Computed values

Task: estimate the strained cells' levels (r²SCAN, without spin-orbit coupling) result for HgMg2Se3 (space group Cc).
Answer: deformation potential constant for holes 1.6 eV

Task: estimate the strained cells' levels (r²SCAN, without spin-orbit coupling) result for perovskite ZrCaS3.
Answer: deformation potential constant for holes 2.5 eV

Q: What does strained cells' levels (r²SCAN, without spin-orbit coupling) give for MgHg2Se2S (space group Cmc21)?
A: The deformation potential constant for holes is 1.5 eV.

Task: estimate the strained cells' levels (r²SCAN, without spin-orbit coupling) result for Sr4Se3S (space group R-3m).
Answer: deformation potential constant for holes 2.3 eV

Q: What does strained cells' levels (r²SCAN, without spin-orbit coupling) give for Ag2BaGeS4 (space group P3121)?
A: The deformation potential constant for holes is 2.8 eV.

Q: What does strained cells' levels (r²SCAN, without spin-orbit coupling) give for Mg2GeS4 (space group Pnma)?
A: The deformation potential constant for holes is 1.9 eV.

Q: What does strained cells' levels (r²SCAN, without spin-orbit coupling) give for 2H-GaAgO2?
A: The deformation potential constant for holes is 3.8 eV.

Task: estimate the strained cells' levels (r²SCAN, without spin-orbit coupling) result for spinel Al2CdS4 (space group Fd-3m).
Answer: deformation potential constant for holes 0.3 eV

Task: estimate the strained cells' levels (r²SCAN, without spin-orbit coupling) result for Zn2HgSe3 (space group Cc).
Answer: deformation potential constant for holes 2.3 eV

Task: estimate the strained cells' levels (r²SCAN, without spin-orbit coupling) result for GaInCu2S4 (space group I-42m).
Answer: deformation potential constant for holes 1.5 eV

Q: What does strained cells' levels (r²SCAN, without spin-orbit coupling) give for Be2GeSiAs4 (space group I-4)?
A: The deformation potential constant for holes is 2.2 eV.

Q: What does strained cells' levels (r²SCAN, without spin-orbit coupling) give for Zn2PI (space group I-42d)?
A: The deformation potential constant for holes is 2.1 eV.